First-principles data

We ran r²SCAN on the Ni-Fe compound Ni3Fe (Fm-3m, cubic) (remark: doubtful) and found that its density of states within about 0.2 eV of the Fermi level is 0.904 states/eV per atom and its spin polarisation near the Fermi level is -66.61 %.
We ran GGA-PBEsol on 2H-CuInO2 (P63/mmc) (-1.6% biaxial strain in the (11-20) plane) and found that its strain normal to the (11-20) plane is 1.777 %.
We ran GGA-PBEsol on defect chalcopyrite Ga2Se4Zn and found that its computed smallest direct gap is 1.445 eV. In experiments on it, the band gap is 2.2 eV (defect chalcopyrite, 298 K, approximate).
When WC-type MoN (P-6m2) is calculated with GGA-PBE, the energy of formation is -0.33 eV/atom. Experimentally, MoN (phase not stated) has a formation enthalpy of -70 kJ/mol.
When wurtz-stannite CdLi2S4Sn (biaxial ε_∥ = +2.4%, (001) plane) is calculated with GGA-PBEsol, the static permittivity is 8.3.
We ran r²SCAN on Mo3ReS4Te4 (P3m1, trigonal) and found that its density of states within about 0.4 eV of the Fermi level is 0.268 states/eV per atom.
We ran GGA-PBE on hexagonal Mg2Ni (P6_222, hexagonal) (at 15 GPa) and found that its lattice constant a is 4.921 Å, its lattice constant c is 12.52 Å, its density is 4.073 g/cm³, its mean distance to the nearest neighbour is 2.512 Å, its shortest distance from Ni to its first shell of neighbours is 2.461 Å and its longest distance from Ni to its first shell of neighbours is 2.553 Å. In the lab, Mg2Ni (hexagonal, P6222) at ambient pressure shows a = 5.212, c = 13.247 Å and a density of 3.43 g/cm³ (calculated from unit cell).
We ran GGA-PBE on InGaS3 (C2/m) and found that its volume is 22.6 Å³/atom.
When NiAs-type CuSn (P6_3/mmc, hexagonal) (-3% [0001] uniaxial strain) is calculated with r²SCAN+SOC, the computed band gap is 0.00 eV.
When the palladium platinum telluride PdPt2Te3 (Cmc2_1, orthorhombic) is calculated with r²SCAN, the density of states within about 0.4 eV of the Fermi level is 0.522 states/eV per atom.
We ran GGA-PBE on antifluorite GeMg2 (Fm-3m, cubic) and found that its energy of formation is -0.26 eV/atom. When it is measured, the formation enthalpy is -115 kJ/mol.
We ran GGA-PBEsol on O4SiTi (Cmmm, orthorhombic) (biaxial ε_∥ = -1.5%, (010) plane) and found that its lowest optical phonon at the zone centre (negative if imaginary) is 139.9 cm⁻¹.
We ran r²SCAN+rVV10 on Sn3Si4Ge7 (R3m) (R3m order with 29% unlike pairs) and found that its density of states within about 0.4 eV of the Fermi level is 0.059 states/eV per atom.
When the scandium gallium nitride Sc2GaN3 (Immm, orthorhombic) is calculated with PET-OMat-S (machine-learned potential), the lowest optical phonon at the zone centre (negative if imaginary) is 54.89 cm⁻¹.
When GeO6Si2 (C222, orthorhombic) (biaxial ε_∥ = -0.8%, (001) plane) is calculated with PET-OMat-S (machine-learned potential), the energy relative to the unstrained cell is 0.692 meV/atom and the mean in-plane stress, positive in tension is -0.913 GPa.
When the strontium aluminum niobium oxide Sr3AlNbO7 (I4mm, tetragonal) is calculated with rSCAN, the mean electron mass is 0.42 m_e.
We ran PBE+D3 on anatase-type O2Sn (I4_1/amd, tetragonal) (+1% [001] uniaxial strain) and found that its energy relative to the unstrained cell is 0.502 meV/atom and its uniaxial stress, positive in tension is 1.232 GPa.
We ran r²SCAN on the lead nickel nitride Pb2NiN2 (I4/mmm, tetragonal) and found that its density of states within about 0.2 eV of the Fermi level is 0.676 states/eV per atom.
When ordered NiGe0.5Si0.5 (P2_1/m, monoclinic) (biaxial ε_∥ = +0.8%, (100) plane) is calculated with RPBE (remark: doubtful), the energy relative to the unstrained cell is 0.770 meV/atom.
When the Ru-Rh compound Ru11Rh (Amm2, orthorhombic) (biaxial ε_∥ = -2.4%, (010) plane) is calculated with PET-OMat-S (machine-learned potential), the volume is 13.4 Å³/atom.
We ran r²SCAN on full-Heusler Co2MnSi and found that its net moment is 1.25 μB/atom. Experimentally, it has a saturation moment per atom of 1.27 μB.
When zinc-blende GaSb (F-43m) is calculated with GGA-PBE, the bulk modulus is 46 GPa. As measured, GaSb (F-43m) has a bulk modulus of 56.9 GPa (zincblende, elastic constants).
We ran r²SCAN on the Ca-In compound Ca3In (Fm-3m, cubic) and found that its volume is 32.5 Å³/atom.
We ran PW91 on ilmenite MgO3Sn and found that its volume is 11.7 Å³/atom.